Computed values

Task: estimate the DFT (r2SCAN) result for SrPdCuSb2 (P4/nmm).
Answer: universal anisotropic index 0.31

Task: estimate the r²SCAN with HSE06 band edges result for interstitial S in K₃VO₃S (P2₁/m, monoclinic) (in the growth environment that most promotes this defect).
Answer: defect formation energy E^f for a mid-gap Fermi level 1.31 eV